* Tl3CeDy2S6 (C2/m): r2SCAN+rVV10 shifted to the HSE06 gap (remark: 4f levels left out) calculated optical absorption onset relative to E_g 0.56 eV, photon energy hν at the 10 per micron onset of direct absorption 4.75 eV, α_direct at λ = 589 nm 0.00 per μm, ideal solar cell efficiency η (thickness L = 0.5 μm, direct absorption) 5.1 %
* Tl2MnSiS4 (#15): r2SCAN+rVV10 shifted to the HSE06 gap n(0) 2.44, ion-clamped dielectric constant 5.97, RI at 589 nm 2.61, optical birefringence (λ → ∞) 0.066, Δn(589 nm) 0.079, constringence 11
* Ba2MgSbAs (#36): HSE calculated bandgap 1.37 eV
* Rh2MnGa (#225): r²SCAN formation energy from the elements -0.68 eV/atom
* Pd6Cu5Ag (#65): r²SCAN ⟨V_Bader⟩(Pd) 15.7 Å^3, ⟨V_Bader⟩(Cu) 11.2 Å^3, ⟨V_Bader⟩(Ag) 14.9 Å^3
* MnPaBr6 (#148): r2SCAN+U+rVV10 local magnetic moment on Mn 4.55 μB, local magnetic moment on Pa 1.01 μB
* C16H16N2O2 (#2): r2SCAN+rVV10 H–N nearest-neighbor distance 1.02 Å, C–H nearest-neighbor distance 1.08 Å, C–O nearest-neighbor distance 1.23 Å, C–C nearest-neighbor distance 1.38 Å
* Mg2CoCr3S8 (#166): r²SCAN mean Bader effective charge Q_B of Mg 1.67 e, mean Bader effective charge Q_B of Co 0.89 e, mean Bader effective charge Q_B of Cr 1.43 e, mean Bader effective charge Q_B of S -1.07 e
* FeRh3 (#194): r²SCAN PDOS(E_F) of iron 3d orbitals per eV per atom of Fe 0.40, PDOS(E_F) of rhodium 4d orbitals per eV per atom of Rh 0.69
* C20H34N4O8 (#2): r2SCAN+rVV10 H–O nearest-neighbor distance 0.98 Å, H–N nearest-neighbor distance 1.02 Å, C–H nearest-neighbor distance 1.08 Å, C–O nearest-neighbor distance 1.24 Å, C–C nearest-neighbor distance 1.39 Å
* Sc2HfCo3 (#123): r²SCAN bulk modulus K 118 GPa
* Ta2NiTe7 (#12): r2SCAN+rVV10 n(Te 5p) per atom summed over filled states 4.2, occupied Te 5p band center relative to the Fermi level -3.41 eV
* Rb3NaMn2Br9 (#164): r2SCAN+U+rVV10 mean Bader effective charge Q_B of Rb 0.88 e, mean Bader effective charge Q_B of Na 0.86 e, mean Bader effective charge Q_B of Mn 1.40 e, mean Bader effective charge Q_B of Br -0.70 e
* CaMg30CoO32 (#123): r2SCAN+U magnetization M 0.05 Bohr magnetons per atom
* ZrMnAl5 (#123): r²SCAN electronic density of states at the Fermi level N(E_F) 0.29 per eV per atom
* Rb2LaNb2O7 (#63): r²SCAN wavelength at the reflectance minimum 640 nm, R_min at the reflectivity dip 6 %
* Fe2Pt4Cu3 (#12): r²SCAN mean Bader effective charge Q_B of Fe 0.89 e, mean Bader effective charge Q_B of Pt -0.63 e, mean Bader effective charge Q_B of Cu 0.25 e
* Hf2Ni2Cu3 (C2/m): r²SCAN spectral width of the indefinite-permittivity range 0.00 eV, ⟨ε_2^inter⟩ (800–2500 nm) 44
* Hf2TaRh (#123): r²SCAN electronic density of states at the Fermi level N(E_F) 0.69 per eV per atom
* CaBiSbO6 (#163): r²SCAN formation energy from the elements -1.77 eV/atom
* RbPuCl6 (#163): r2SCAN+U mean atomic volume 34.0 Å³/atom
* Ba4PtRe2O12 (#12): HSE calculated min. direct gap 2.11 eV, calculated electronic band gap E_g with SOC included 1.66 eV, calculated lowest direct bandgap including spin-orbit interaction 1.90 eV
* Mg13Ag3 (P-6m2): r²SCAN mean Bader effective charge Q_B of Ag -4.06 e
* C6H8Cl4N4Pt (#15): r2SCAN+rVV10 m*_DOS (electrons) 6.5 m0, conduction band effective density of states N_c at room temperature 4.2e+20 cm⁻³, energy separation between the two lowest conduction bands 0.00 eV, effective mass (holes) 16 m0, density of states effective mass of holes 16 m0, valence band effective density of states N_v at room temperature 1.5e+21 cm⁻³